Within LAK with a full core hole on r2SCAN geometries, an O atom (of a hydroxyl; neighbours Zn at 1.91 Å (which has 3 O), Zn at 1.95 Å (4 O); H at 0.968 Å; 0.97 Å from the defect) at interstitial H (charge +1; as a hydroxyl; nearest metals Zn at 2.5 Å, Zn at 2.6 Å, Ga at 3.3 Å, Zn at 3.4 Å and In at 3.4 Å) in amorphous InGaZnO4 of low density (5.24 g/cm³) (1 eV broadening, energy scale calibrated to ZnO's measured peak) (remark: not checked against measurements; a learned potential made the glass; includes a lasting rearrangement of the glass) is found to have a peak cross-section of the O K-edge absorption (1st of 2 peaks) of 1.70 Mb and a peak cross-section of the O K-edge absorption (2nd of 2 peaks) of 0.65 Mb.
Within r2SCAN+rVV10, the reaction Si2H6(g) → SiH3* + SiH3* (dissociative adsorption; SiH3 goes to the In atom and SiH3 to the P atom) at two top atoms that face each other across a trough (bare In and bare P) on clean (110) InP (in-plane supercell area of 1.47 nm²) (remark: its k-points omit Γ, so the gap may be too wide) is found to have a highest occupied level of the slab (before the step, relative to vacuum) of -5.61 eV and a lowest unoccupied level of the slab (before the step, relative to vacuum) of -3.66 eV.
Within LAK on r2SCAN geometries, an O atom (bonded to 3 In and 1 Ga; to 2 In and 1 Ga without the defect; 2.60 Å from the defect) at interstitial H (charge -1; as H on metal; nearest metals In at 1.9 Å, In at 2.0 Å, Ga at 3.2 Å, Ga at 3.2 Å and In at 3.5 Å) in amorphous In-Ga oxide (In:Ga = 1:2) (remark: such values missed their lab check; a learned potential made the glass; usually not the lowest form at this charge; includes a lasting rearrangement of the glass) is found to have a quadrupole coupling C_Q of ¹⁷O of 1.80 MHz.
An ordered monolayer of the amine C4H11N (R-NH2 → RNH2*, R = butyl) on bare Re(0001) was studied in rev-vdW-DF2 (remark: not checked against measurements; a small difference, which magnifies errors), where its reaction energy per added molecule (on going from 3.81 to 4.36 per nm², negative if favourable) equals -0.6 eV and its reaction energy per added molecule (on going from 4.36 to 5.08 per nm², negative if favourable) equals -0.9 eV.
A tellurium–vacancy defect pair (Te_P–Vac_P) in 3C-gallium phosphide (charge +1, spin 1/2, about C1 symmetry, nucleus: Ga with 2 P at 2.41 to 2.43 Å, 1 Ga at 2.70 Å and 1 Te at 2.89 Å, 3.46 Å from the atom with the most spin) was studied in DFT-HSE06 (remark: this charge is never the stable one; the isotropic part lacks core polarization), where its principal ⁶⁹Ga hyperfine value (smallest in size) equals 144 MHz, its principal ⁶⁹Ga hyperfine value (middle in size) equals 156 MHz and its principal ⁶⁹Ga hyperfine value (largest in size) equals 205 MHz.
Within binary-encounter-Bethe (BEB) theory on G0W0 levels//ωB97X-D3(BJ), gaseous P(SiH3)2 (name: bis(silyl)phosphorus) (remark: not checked against measurements) is found to have a total electron-impact ionization cross section at 70 eV of 13.3 Å², a total electron-impact ionization cross section at 100 eV of 12.1 Å², a total electron-impact ionization cross section at 200 eV of 8.82 Å², a total electron-impact ionization cross section at 500 eV of 4.82 Å² and a total electron-impact ionization cross section at 1000 eV of 2.84 Å².
Within HSE06 on r2SCAN geometries, the 72 In atoms in amorphous In2O3 (defect-free, quenched sample 7) (remark: such values missed their lab check, which had only other elements; a learned potential made the glass) is found to have a mean size of the quadrupole coupling C_Q of ¹¹⁵In (over all) of 214 MHz, a mean size of the quadrupole coupling C_Q of ¹¹⁵In (over the 6 bonded to 4 O) of 264 MHz, a mean size of the quadrupole coupling C_Q of ¹¹⁵In (over the 32 bonded to 5 O) of 238 MHz and a mean size of the quadrupole coupling C_Q of ¹¹⁵In (over the 34 bonded to 6 O) of 183 MHz.
A Ga atom (bonded to 5 O at 1.85 to 2.29 Å; bonded to the added O; 1.4 Å into the amorphous InGa3Zn2O8 from the interface) at interstitial O (charge -2; 0.8 Å into the amorphous InGa3Zn2O8 from the interface) in a stack of amorphous Al2O3 film on amorphous InGa3Zn2O8 was studied in DFT-HSE06 (remark: one small model of the interface; includes a wider rearrangement of the stack; atoms move off their sites), where its intrinsic-atomic-orbital (IAO) charge of Ga (ground state) equals 1.08 e.